DFT results

mBEEF predicts that ClS5Se6Sn4Zr2 (space group #156) (middle one of the dopant pairs) has a calculated largest gap near E_F of 0.647 eV and a calculated E_gap (HOMO-LUMO) of 0.000 eV. DD-RSH-CAM gives Sc3InAl4N8 (space group Pm) a calculated largest gap near E_F of 4.434 eV and a calculated E_gap (HOMO-LUMO) of 4.434 eV. DD-r2SCANH gives ordered Ga0.2Al0.8P0.4As0.6 (space group #44) a calculated largest gap near E_F of 2.209 eV and a calculated E_gap (HOMO-LUMO) of 2.209 eV. hybrid DFT (HSE06) gives a sheet of AlCl3 (aluminum chloride) a calculated largest gap near E_F of 7.153 eV and a calculated E_gap (HOMO-LUMO) of 7.153 eV.